{"formula": "Co3Cu3C2", "sg": "R32", "xc": "PET-OMat-S (machine-learned potential)", "C44 [GPa]": 70.86, "νH": 0.343, "longitudinal sound speed in the polycrystalline material [km/s]": 5.700, "isotropic aggregate VS [km/s]": 2.786, "Debye temperature from elastic constants [K]": 429.3}